Computed values

the gas-phase reaction CdBr2 → CdBr + Br was studied in PBE0-D3(BJ), where its R(Cd-Br_LG) in the reactant, LG = leaving group equals 2.394 angstrom, its total Mayer-Wiberg bond order to the leaving ligand equals 0.54, its relaxed force constant of the dissociating bond equals 199 N/m, its atoms-in-molecules (AIM) charge on the leaving ligand in the reactant equals -0.48 e and its D$_{e}$ (frozen fragment geometries) equals 350 kJ/mol.